Within EAM (force field), Ti3Cu4 (I4/mmm, #139) ((001)-plane biaxial strain: +2%, cell clamped out of plane) (remark: doubtful: it relaxed to a cell whose proportions differ from the given one's by over 8%; without LO-TO splitting) is found to have a highest phonon wavenumber at q = 0 (without LO–TO splitting) of 255 cm-1. CaCu2GaGe (I4mm, #107) was studied in PET-OMat-S (machine-learned potential), where its formation energy equals -0.34 eV/atom.